{"formula": "zinc-blende gallium arsenide", "sg": "F-43m", "case": "gallium-site gadolinium, neutral charge state, defect density 1×10²⁰ cm⁻³", "xc": "HSE06 (partly with r²SCAN force constants) + T-matrix and Boltzmann transport", "remark": "the same calculation in r2SCAN missed its lab check; from a small supercell, whose images affect the defect strongly", "average mass-only phonon-defect scattering rate at 0.5 THz [ns⁻¹]": 0.018, "average mass-only phonon-defect scattering rate at 1 THz [ns⁻¹]": 0.42, "average mass-only phonon-defect scattering rate at 1.5 THz [ns⁻¹]": 5.8, "average mass-only phonon-defect scattering rate at 2 THz [ns⁻¹]": 48, "average mass-only phonon-defect scattering rate at 3 THz [ns⁻¹]": 19, "average mass-only phonon-defect scattering rate at 4 THz [ns⁻¹]": 4.9}
{"formula": "amorphous In-Ga oxide (In:Ga = 2:1)", "case": "O atom (bonded to 2 In and 2 Ga; 3.62 Å from the defect) at interstitial H (charge -1; as a hydroxyl; nearest metals In at 2.4 Å, In at 2.6 Å, In at 2.7 Å, In at 2.8 Å and Ga at 3.1 Å)", "xc": "DFT-r2SCAN", "remark": "such values missed their lab check; a learned potential made the glass; metals trap two of the electrons, and in HSE06 such forms are almost never as stable as charge +1", "¹⁷O quadrupole coupling constant (C_Q) [MHz]": -2.22, "η (EFG)": 0.83}
{"formula": "β-silicon nitride", "sg": "P6_3/m", "case": "vacancy on the silicon sublattice, overall spin moment 0 μB when the defect charge is -2, 1 μB when it is -3", "xc": "HISS", "remark": "a lower electronic state was found; one vibration describes it poorly; such barriers missed their lab check, and real ones can be far lower", "height of the crossing point above the initial-state minimum in the configuration coordinate diagram, electron capture at q = -2 [eV]": 0.02, "Marcus-theory energy barrier to electron capture, initial charge -2 [eV]": 0.00}
{"formula": "bare monoclinic ZrO2(-111)", "case": "Si atom (in C3H9Si; bonded to 3 C, and to O of the surface) of reacted SiMe3(NHSiMe3) (split into C3H9Si (on O) and C3H10NSi (on Zr)), coverage 0.75 per nm²", "xc": "HSE06 ΔSCF on r²SCAN+rVV10 geometries", "remark": "not checked against measurements; other products may be lower", "core-level Si 2p3/2 binding-energy shift (relative to Si bonded to N and 3 C in gaseous SiMe3(NHSiMe3)) [eV]": -0.02}
{"formula": "the gas-phase dissociation Rh(Me-amd)(C2H4)2⁺ → Rh(Me-amd)(C2H4)⁺ + C2H4", "case": "Me-amd: N,N'-dimethylacetamidinato", "xc": "ωB97M-V//ωB97X-D3(BJ)", "remark": "not checked against measurements", "reaction energy for dissociation at 0 K [eV]": 1.33}
{"formula": "α-cristobalite SiO2(101) surface with 4.9 single silanols/nm²", "case": "etch step (*O)3Si(CF3) + HCl(g) → (*O)3SiCl + CHF3(g) (HCl replacing CF3), periodic slab with a lateral area of 1.63 nm²", "xc": "transition-state theory on HSE06-D3(BJ)//r²SCAN+rVV10 with a CCSD(T) cluster correction", "remark": "r2SCAN+rVV10 missed its lab check on barriers", "log10 of the forward rate per vacant site (s⁻¹) from the gas at a reactant partial pressure of 1 Torr and 25 °C": -42.5, "log10 of the forward rate per vacant site (s⁻¹) from the gas at a reactant partial pressure of 1 Torr and 250 °C": -23.0, "log10 of the forward rate per vacant site (s⁻¹) from the gas at a reactant partial pressure of 1 Torr and 600 °C": -12.5, "common logarithm of the rate coefficient in s⁻¹ for crossing the barrier from the adsorbed state at 25 °C": -37.0, "common logarithm of the rate coefficient in s⁻¹ for crossing the barrier from the adsorbed state at 250 °C": -15.8, "common logarithm of the rate coefficient in s⁻¹ for crossing the barrier from the adsorbed state at 600 °C": -4.5}
{"formula": "gas-phase ion-pair formation e⁻ + GeCl3(NEtMe) → GeCl3⁻ + NEtMe⁺ (rearranged) + e⁻", "xc": "ωB97M-V//ωB97X-D3(BJ)", "remark": "not checked against measurements", "thermochemical threshold at 0 K [eV]": 4.35}
{"formula": "aluminum nitride", "sg": "P6_3mc", "case": "ordered alloy with Si substituting for 1 of 8 Al atoms, wurtzite-type, uncharged Al7SiN8 cell in space group P3m1, [0001] tensile loading with all other stresses relaxed to zero", "xc": "DFT-r2SCAN", "remark": "not checked against measurements; run without spin, though a magnetic state lies lower at the highest stress; earlier instabilities weren't tested", "ideal tensile strength (first maximum of the true stress) [GPa]": 31.8, "engineering tensile strain at peak stress [%]": 12.5, "solute-induced relative change in the host's ideal strength in tension [%]": -25.5}
{"formula": "H-saturated 4H-SiC(000-1)", "case": "neutral N atom on C's site, 0.98 nm² slab cell", "xc": "RPBE//r²SCAN+rVV10", "remark": "r2SCAN+rVV10 missed its lab check", "segregation energy E_seg in the third atomic layer relative to the fifth (negative if favourable) [eV]": 0.12, "segregation energy from the fifth atomic layer to the top atomic layer, with that site's H gone to the gas as ½ H2 (negative if favourable) [eV]": -1.50}
{"formula": "Mo self-diffusion along the coincidence interface of Mo(110) with Ti(0001)", "case": "15:14 surface cells in registry, relative rotation 0.4°, titanium strained by 1.4% and -0.6%", "xc": "RPBE", "remark": "the same calculation in r2SCAN missed its lab check; an idealized interface; may depend on the cell's width; metastable, as the host can rebuild around the defect; the interface's composition is only metastable; not relaxed in its magnetic state", "migration energy of the Mo self-interstitial atom (SIA) in the [-111] direction [eV]": 6.27, "migration energy of the Mo self-interstitial atom (SIA) in the [1-12] direction [eV]": 5.85}
{"formula": "first transition state in the aqueous cleavage of the Si-Si bond of SiH(OSiH3)2-SiH3 (a cluster model of silicon's native oxide) by F⁻", "case": "3 further explicit waters, etchant at 1 mol/L, associative path; at this point: Si-F forms", "xc": "B3LYP-D4/C-PCM", "Si–Si_LG distance (LG: leaving group) [Å]": 2.332, "magnitude of the imaginary vibrational frequency [cm-1]": 44, "length of the partially formed Si-F bond [Å]": 2.392, "∠(forming bond, bond to LG) [deg]": 73}
{"formula": "aqueous cleavage of the Si-H bond of Si-H on the dimer of a nine-atom cage cut from Si(100) and capped with H (a cluster model of silicon) by water", "case": "associative pathway in pure water, 3 extra explicit H2O", "xc": "PBE0-D3(BJ)/SMD//B3LYP-D4", "remark": "this method missed its lab check; the change with temperature is unreliable", "decadic logarithm of the Eyring–Polanyi rate per bond in s⁻¹ at 80 °C in neat water": -6.9, "decadic logarithm of the Eyring–Polanyi rate per bond in s⁻¹ at 160 °C in neat water": -4.9}
{"formula": "H atom transfer from adsorbed MoO(OH) to the Si-terminated Mo3Si(110) surface, leaving MoO2*", "xc": "harmonic transition-state theory on r²SCAN+rVV10//rev-vdW-DF2", "remark": "the same calculation in rev-vdW-DF2 missed its lab check on barriers", "log10(kf/s⁻¹) at 200 °C": 3.9, "log10(kf/s⁻¹) at 300 °C": 5.5, "log10(kf/s⁻¹) at 400 °C": 6.6, "lg(k_rev/s⁻¹) at 300 °C, site-normalised, unit coverages": 2.3}
{"formula": "fcc Ir(111) with 7.8 C atoms per nm², deposited at random and annealed", "case": "mean of 2 samples, 102 Å² surface cell", "xc": "DFT-r2SCAN", "d(Ir–C), mean over bonds between added atoms and substrate [Å]": 1.93}
{"formula": "gas-phase dissociative electron attachment e⁻ + P(NMe2) → P + NMe2⁻", "xc": "ωB97M-V//ωB97X-D3(BJ)", "remark": "not checked against measurements", "thermochemical threshold at 0 K [eV]": 2.53}
{"formula": "FeF2 + CO dissociation channel of the isolated FeF2(CO) molecule", "xc": "r²SCAN-D4//ωB97X-D3(BJ)", "remark": "not checked against measurements", "BDE at 0 K [eV]": 0.62}